Calculated properties

1. zinc-blende CdS, biaxially strained by +0.75% in the (110) plane: PBE0 calculated electronic band gap 2.55 eV; vs measured: unstrained CdS (cubic, F-43m): band gap = 2.5 eV (298 K)